Calculated properties

- Sc2PtAuGe2 (scandium platinum gold germanide) in P3m1, #156: DFT-r2SCAN electrons per atom (filled shells, Ge 4s) 1.5, band centre from the Fermi level (filled shells, Ge 4s) -9.13 eV, electrons per atom (filled shells, Ge 4p) 3.3, band centre from the Fermi level (filled shells, Ge 4p) -3.28 eV